Simulation summary

r2SCAN meta-GGA predicts that YRh4B4 (P42/nmc) has a density of 8.64 g/cm³, an energy above competing phases of 17 meV/atom, a cohesive energy of 6.27 eV/atom and a states at Fermi level of 0.47 per eV per atom.
r2SCAN+rVV10 predicts that the (010) surface of K4Li2BiSb (Amm2) has a semilocal electron affinity of 1.26 eV and a semilocal ionisation energy of 2.50 eV.